hydroxylated monoclinic HfO2(-111), with 2.3 terminal OH, 2.3 bridging OH and 2.3 H2O per nm², surface Hf atom (bonded to 6 O; 2.3 Å below the adsorbate-free surface's top heavy atom) beside intact adsorbed hexafluoroacetylacetone (enol), coverage 0.76 per nm² by HSE06 ΔSCF on r2SCAN+rVV10 geometries (remark: its lab check passed, but had no case like this; its calibration, in a metal, may not carry over; at best metastable, as a reacted form is lower; a bond of the surface opens; less sure for a transition metal in a compound) -> core-level Hf 4f7/2 binding energy (from the vacuum level of the adsorbate-free surface, calibrated to one measured line) 20.92 eV